- BeCdGe2As4 [I-4], +2% uniaxial strain along [001]: DFT (PBEsol) (remark: without LO-TO splitting) maximum zone-center phonon frequency (no LO-TO splitting) 480 cm⁻¹